Simulation summary

crystal  symmetry  system  theory  remark  calculated band gap [eV]
F3Sc  Pnna, orthorhombic  -  DFT-HSE06  -  9.0
CaBe2N2  I4/mcm  -  DFT-HSE06  -  3.7
Cs4STe  P4/mmm, tetragonal  -  DFT-HSE06  -  2.6
W26S53  P1  -  DFT-HSE06  -  1.7
NaZnBi6  R3m  -  r2SCAN+rVV10  -  0.0
Al2MoO6  C2, monoclinic  -  DFT-HSE06  -  4.2
Ga2Mo3O12  Pbcn, orthorhombic  spin-unpolarized  r2SCAN+U  -  4.2
CsSbSr  P4/nmm, tetragonal  -  DFT-HSE06  -  2.0
K2Fe2TiO6  C2221  -  DFT-HSE06  -  4.4
HfGe4Bi5  P1  -  r2SCAN+rVV10  -  0.0
Fe20Be20AlSi19  P4  -  DFT-r2SCAN  -  0.0
MnRuIrBe  P4mm  -  r2SCANh  -  0.0
AlGaSe4Zn  I-4, tetragonal  -  DFT-HSE06  -  2.8
N2SnZn  Pmc21, orthorhombic  -  DFT-r2SCAN  -  0.5
AlF7Se  Cc, monoclinic  -  DFT-HSE06  -  7.3
BiSi3Sn3  P1, triclinic  -  DFT-r2SCAN  without spin-orbit coupling  0.1
BN2P  Pmn21, orthorhombic  -  DFT-r2SCAN  -  1.8
AgInO(AsO4)  Pnma  -  r2SCAN+rVV10  -  0.6
Sb4Sr3Y2  Pnma, orthorhombic  -  DFT-r2SCAN  -  0.5
Ba2Ni2O5  I41/amd, tetragonal  -  DFT-HSE06  -  2.8
alpha-quartz-type BO4P  -  -  DFT-HSE06  -  9.3
CdTe5Zn4  I-4m2, tetragonal  -  DFT-r2SCAN  -  1.6
LiO2Sc  I41/amd, tetragonal  -  DFT-r2SCAN  -  4.5
LaAu  Pnma  no spin  DFT-r2SCAN  -  0.0
BeCs2O2  I4/mmm, tetragonal  -  DFT-r2SCAN  -  3.4
B2CS2Si  P3m1, trigonal  -  DFT-HSE06  -  2.2
AlBiMnSc2  P-6m2, hexagonal  -  r2SCAN+rVV10  -  0.0
Cl2Mn2Te  Ibam, orthorhombic  -  DFT-HSE06  -  3.4
AlBaCdCuSe4  I-4, tetragonal  -  r2SCAN+rVV10  -  0.3
CaO3Si  Imma, orthorhombic  -  DFT-HSE06  -  6.0
Ga2H4K3MnO10  P1, triclinic  -  DFT-HSE06  -  2.0
GaPdPt2  I4/mmm, tetragonal  -  DFT-PBEsol  -  0.0